First-principles data

When the (021) surface of Ge3Si13 (P1) is calculated with r2SCAN (remark: may be polar), the E_surf is 1.57 J m⁻².